cubic GaLi2Rh [F-43m], (111)-oriented surface by PBEsol => surface formation energy 0.96 J/m^2
NdTaO4 [C2/c], (010) surface by r2SCAN => surface formation energy 0.79 J/m^2
Sc2In2S [R-3m], (0001) surface by r2SCAN => surface formation energy 0.78 J/m^2
β-NbPd3, (010)-oriented surface by r2SCAN => surface formation energy 1.83 J/m^2
monoclinic CdTe3Zn2 [Cc], (101)-oriented surface by r²SCAN+rVV10 => surface formation energy 0.41 J/m^2
stannite BeCu2S4Sn, (001)-oriented surface by r2SCAN (remark: may be polar) => surface formation energy 1.29 J/m^2
hexagonal SbZr [P63/mmc], (10-10)-oriented surface by r2SCAN => surface formation energy 0.95 J/m^2
tetragonal Al2ScSi [P4/mmm], (001)-oriented surface by r2SCAN => surface formation energy 1.08 J/m^2
YCu2Ge2 [I4/mmm], (112) surface by r2SCAN => surface formation energy 1.28 J/m^2
triclinic HgS2Zr [P-1], (100)-oriented surface by r²SCAN+rVV10 => surface formation energy 0.20 J/m^2
Nb3N2 [R-3c], (01-12) surface by r2SCAN => surface formation energy 2.38 J/m^2
chalcopyrite MgP2Sn, (001)-oriented surface by r²SCAN+rVV10 => surface formation energy 0.98 J/m^2
Pd7B3 [P63mc], (21-30) surface by RPBE => surface formation energy 1.23 J/m^2
V6IrAl [Pm-3], (110) surface by r2SCAN => surface formation energy 3.11 J/m^2
hexagonal NiPPd [P-62m], (20-21)-oriented surface, ISPIN = 1 by r2SCAN => surface formation energy 1.02 J/m^2
tetragonal Sb16ScSi7Zn8 [I-4], (112)-oriented surface by r2SCAN => surface formation energy 0.64 J/m^2
tetragonal Mo4Na4O16U [I41/a], (101)-oriented surface by r2SCAN => surface formation energy 0.41 J/m^2
tetragonal CoFe4 [I4/m], (130)-oriented surface by r2SCAN => surface formation energy 2.71 J/m^2
monoclinic Ga2Mn2Sn [C2/m], (111)-oriented surface by r2SCAN => surface formation energy 0.81 J/m^2
orthorhombic Ba3Pt4Sb4 [Immm], (112)-oriented surface by r²SCAN+rVV10 => surface formation energy 0.88 J/m^2
KGdS2 [R-3m], (0001) surface by r2SCAN => surface formation energy 0.56 J/m^2
orthorhombic Cs2O4Te [Pnma], (111)-oriented surface by r²SCAN+rVV10 => surface formation energy 0.34 J/m^2
orthorhombic Al2MgN4Si [Pmn21], (210)-oriented surface by r²SCAN+rVV10 => surface formation energy 2.53 J/m^2
trigonal K2O3S [P-3m1], (10-12)-oriented surface by r2SCAN => surface formation energy 0.35 J/m^2